Q: What does r²SCAN give for cubic strontium palladium germanide (Sr3Pd4Ge4) (No. 217)?
A: The CIELAB lightness is 78, the CIELAB a* is -3, the CIELAB b* is 10 and the CIELAB chroma C* is 11.

Task: estimate the r²SCAN result for BaAg2Al2 (P4/nmm).
Answer: CIELAB lightness 85, CIELAB a* 0.00, CIELAB b* 6 and CIELAB chroma C* 6